DFT results

Q: What does PET-OMAD-S (machine-learned potential) give for ZrSi₃C₄ [P3m1]?
A: The formation energy per atom is -0.1 eV per atom.

Q: What does PBEsol give for Mn₂CoNi [Pmmm] (remark: doubtful: it includes the strain energy of another functional's geometry)?
A: The formation energy per atom is 0.0 eV per atom.

Task: estimate the MACE-MPA-0 (machine-learned potential) result for ordered Hf₀.₂₅Zr₀.₅Ti₀.₂₅O₂ [P4̄2m].
Answer: formation energy per atom -3.5 eV per atom

Task: estimate the rSCAN result for Hg2MgS2Se [I-4m2] (remark: doubtful: it includes the strain energy of another functional's geometry).
Answer: formation energy per atom -0.7 eV per atom

Q: What does PBEsol give for PbSi₃C₂Ge₂ [Cm] (remark: doubtful: it includes the strain energy of another functional's geometry)?
A: The formation energy per atom is 0.3 eV per atom.

Task: estimate the PET-OMAD-S (machine-learned potential) result for ZrWC [P3m1].
Answer: formation energy per atom -0.4 eV per atom

Task: estimate the PBE result for HfSi₇C₈ [P3m1] (remark: doubtful: it includes the strain energy of another functional's geometry).
Answer: formation energy per atom -0.2 eV per atom

Q: What does r²SCAN+rVV10 give for WTi₂ReS₈ [Pmm2] (remark: doubtful: it includes the strain energy of another functional's geometry)?
A: The formation energy per atom is -1.1 eV per atom.

Q: What does PET-OMat-S (machine-learned potential) give for CaZnGeSe₃ [P6̄]?
A: The formation energy per atom is -0.6 eV per atom.

Q: What does LAK give for ordered In₀.₅GaAl₀.₅O₃ [R3] (remark: doubtful: it includes the strain energy of another functional's geometry)?
A: The formation energy per atom is -2.4 eV per atom.

Task: estimate the r²SCAN+rVV10 result for MoRuSi [P-62m] (remark: doubtful: it includes the strain energy of another functional's geometry).
Answer: formation energy per atom -0.3 eV per atom

Q: What does rev-vdW-DF2 give for CdSnS₂ [P6̄m2]?
A: The formation energy per atom is -0.4 eV per atom.

Task: estimate the PBEsol result for NbO₂ [I4₁/amd].
Answer: formation energy per atom -2.7 eV per atom
In experiments on NbO2 (I41/a), the formation enthalpy is -796.2 kJ/mol (298 K).

Q: What does PBE+U give for TmMn₃Fe₄O₁₂ [Immm]?
A: The formation energy per atom is -2.1 eV per atom.

Task: estimate the MACE-MPA-0 (machine-learned potential) result for K2Ca2AsSb [P4mm].
Answer: formation energy per atom -0.8 eV per atom

Q: What does PBEsol give for Ru₂PtNi [P4/mmm]?
A: The formation energy per atom is 0.1 eV per atom.

Task: estimate the revPBE result for ZrSiO₄ [Cmmm].
Answer: formation energy per atom -2.6 eV per atom
In the lab, ZrSiO4 (phase not stated) shows a formation enthalpy of -2036 kJ/mol (298 K).

Q: What does optB88-vdW give for ScLiH2F2 [R3m]?
A: The formation energy per atom is -2.1 eV per atom.

Task: estimate the PBEsol result for ordered Ta₀.₇₅Nb₀.₂₅Ge [Pmmm].
Answer: formation energy per atom 0.1 eV per atom

Task: estimate the LDA result for MoO₃ [Ama2] (remark: doubtful: it includes the strain energy of another functional's geometry).
Answer: formation energy per atom -2.2 eV per atom
In experiments on MoO3 (MoO3 type, Pnma), the formation enthalpy is -745.6 kJ/mol (298 K).

Q: What does PBEsol give for NbSiC₂ [P3m1]?
A: The formation energy per atom is 0.1 eV per atom.

Q: What does PBE give for FeTaS₄ [Cmmm]?
A: The formation energy per atom is -0.6 eV per atom.

Task: estimate the PBEsol+D3(BJ) result for ordered CdS₀.₅Se₀.₅ [P3m1] (remark: doubtful: it includes the strain energy of another functional's geometry).
Answer: formation energy per atom -0.5 eV per atom

Task: estimate the PBE result for HfFe6Ge6 [P6/mmm] (spins ferromagnetic) (remark: doubtful: it includes the strain energy of another functional's geometry).
Answer: formation energy per atom -0.2 eV per atom

Task: estimate the PBE result for La3Mo2N3O4 [Immm].
Answer: formation energy per atom -2.0 eV per atom

Task: estimate the vdW-DF-cx result for Hf₃Si₃N₈ [R3] (remark: doubtful: it includes the strain energy of another functional's geometry).
Answer: formation energy per atom -1.5 eV per atom

Task: estimate the PBEsol result for La3YO6 [P3m1].
Answer: formation energy per atom -3.5 eV per atom

Task: estimate the PBEsol result for Cu₂ScGaO₄ [P3̄m1].
Answer: formation energy per atom -1.9 eV per atom

Task: estimate the PBE result for ordered SbP₁.₅As₀.₅Al [Amm2].
Answer: formation energy per atom 0.0 eV per atom

Q: What does AM05 give for ordered Cs₀.₇₅Rb₀.₂₅F [Cmmm] (remark: doubtful: it includes the strain energy of another functional's geometry)?
A: The formation energy per atom is -2.6 eV per atom.

Q: What does SevenNet-l3i5+D3(BJ) (machine-learned potential) give for Zr2TiO6 [P-3m1]?
A: The formation energy per atom is -3.2 eV per atom.

Q: What does LDA give for Cd₂HgSSe₂ [I4̄m2] (remark: doubtful: it includes the strain energy of another functional's geometry)?
A: The formation energy per atom is -0.4 eV per atom.